- adsorbate-free β-Si₃N₄(0001), Ta atom (bonded to 4 N and H, and to N of the surface) of intact adsorbed Ta(NtBu)(NEt2)3, surface coverage 0.67 nm⁻²: r²SCAN on r²SCAN+rVV10 geometries (remark: the surface is metastable, as it has a lower form) Bader charge of Ta (ground state) 2.38 e, Bader charge of Ta (with the core hole, counting its charge) 2.12 e, adsorbate's gain of Bader electrons with the core hole (which overstates the charge transfer) 0.25
- cubic AlIr (Pm3̄m), vacancy-assisted Ta migration, on the Ir sublattice, in a pair with one Ir vacancy: r2SCAN Bader charge of Ta (in the lowest state) -0.24 e, magnetic moment of Ta (in the lowest state) 1.33 μB, relaxation volume (in the lowest state) 0.5 Å³, shortest Ta-Al distance (in the lowest state) 2.65 Å, shortest Ta-Ir distance (in the lowest state) 2.97 Å
- adsorbate-free β-Ga₂O₃(010), Ta atom (in Cl4Ta; bonded to 4 Cl, and to 2 O of the surface) of reacted TaCl5 (split into Cl4Ta (on Ga and O) and Cl (on Ga)), surface coverage 0.73 nm⁻²: r²SCAN on r²SCAN+rVV10 geometries (remark: the surface is metastable, as it has a lower form; other products may be lower; less sure, as electrons probably drifted into a level that the hole pulls down) Bader charge of Ta (with the core hole, counting its charge) 2.45 e, adsorbate's gain of Bader electrons with the core hole (which overstates the charge transfer) 0.64
- adsorbate-free Ta(110), surface Ta atom (bonded to 10 Ta, and to 3 C of the adsorbate; 0.2 Å above the adsorbate-free surface's top heavy atom) beside the adsorbed product of the step RuCp2 → Ru(C5H5)* + C5H5*, surface coverage 0.81 nm⁻²: r²SCAN on r²SCAN+rVV10 geometries (remark: the product may have lower forms) Bader charge of Ta (ground state) 0.42 e, Bader charge of Ta (with the core hole, counting its charge) -0.32 e
- hexagonal AlTi₂N (P6₃/mmc), vacancy-assisted Ta migration, on the Al sublattice, in a pair with one Al vacancy: r2SCAN Bader charge of Ta (in the lowest state) -1.21 e, magnetic moment of Ta (in the lowest state) 0.01 μB, relaxation volume (in the lowest state) 2.2 Å³, shortest Ta-Ti distance (in the lowest state) 2.83 Å, shortest Ta-Al distance (in the lowest state) 2.95 Å
- orthorhombic dimolybdenum carbide (Pbcn), Ta replacing Mo: r2SCAN Bader charge of Ta 1.34 e, magnetic moment of Ta 0 μB, relaxation volume 1.9 Å³, shortest Ta-C distance 2.13 Å
- baddeleyite-type hafnium oxide, Sn replacing Hf neighboring Ta replacing Hf, charge -1, atom: Ta with 7 O at 1.90 to 2.19 Å, part of the defect: r2SCAN Bader charge of Ta (ground state) 2.87 e
- HfZrO4 (Pc), Si on Hf's site next to Ta on Hf's site, polar orthorhombic phase, Hf and Zr in alternate (001) planes, charge -1, atom: Ta with 7 O at 1.93 to 2.19 Å, part of the defect: r2SCAN Bader charge of Ta (ground state) 2.89 e